First-principles data

crystal  symmetry  case  experiment  theory  calculated band gap [eV]
FePtSi2  P4/mmm, #123  -  -  PBEsol+DMFT  0.00
CdZn5S4Se2  P3m1, #156  at 2 GPa  -  GLLB-SC  2.64
Fe3CoNi2Zn2N2  Fmmm, #69  -  -  HSE06 hybrid DFT  0.00
LaScNi2Al2  P-3m1, #164  -  -  SCAN  0.00
In3Ga2P2Sb3  C2, #5  -  -  r²SCAN+D3(BJ)+SOC  0.51
Ti3MoIr2  Cmmm, #65  +1% biaxial strain in the (001) plane, other dimensions held  -  HSE06 hybrid DFT  0.00
Ag3TaSSe3  R3m, #160  -2.25% biaxial strain in the (0001) plane  -  rev-vdW-DF2  1.28
Zr2N2Te  P63/mmc, #194  -2% biaxial strain in the (0001) plane  -  HSE06 hybrid DFT  0.00
fluorite-type SiO2  Fm-3m  -  SiO2 (hexagonal, P3121): band gap 8.9 eV (direct)  PBEsol+D3  1.75
Li2GaAlSe2S2  C2, #5  -  -  HSE06 hybrid DFT  3.18
Sn3Cd2HgTe6  P3m1, #156  -  -  r²SCAN0  1.43
KLiSe  P-6m2, #187  -  -  DFT (PBEsol)  2.14
ordered Sc0.5Ga0.5N  Cmmm, #65  -  -  HSE06 hybrid DFT  2.23
MgZnSSe  Pmm2, #25  -  -  HSE12  3.52
chalcopyrite ZnSnN2  I-42d, #122  -1% uniaxial strain along [001]  -  HSE06 hybrid DFT  1.19
LiSrTlCl6  P312, #149  -  -  DFT (PBEsol)  1.88